Compound  Space group  Case  Functional  Calculated band gap E_g [eV]
monoclinic ZrPtS4  No. 12  (100)-plane biaxial strain: +0.75%  HSE06@PBE  1.10
rhombohedral Au2In3Sb  No. 160  (0001)-plane biaxial strain: -1.5%  SCAN  0.00
W3MoO12  Pmm2  -  HSEsol  1.40
HfSSe  -  atomically thin sheet  DFT-HSE06  1.58